Formula & Symmetry & Case & Functional & Remark & Result \\
\hline
tetragonal LiNi₂As₂ (lithium nickel arsenide) & I4/mmm & - & DFT-LDA & - & volume per atom 14.8 Å3/atom \\
monoclinic HfSn₂TiS₈ (hafnium tin titanium sulfide) & C2/m & - & TASK & - & computed VBM–CBM gap 0.90 eV \\
monoclinic Cl₂H₄K₃Rb₃ & C2 & - & DFT (r2SCAN) & - & effective mass of electrons 0.64 m_0 \\
Ge3Si6C5 & R3m & at 2 GPa & GFN1-xTB (tight binding) & doubtful: it relaxed to a cell whose proportions differ from the given one's by over 8% & volume per atom 13.9 Å3/atom \\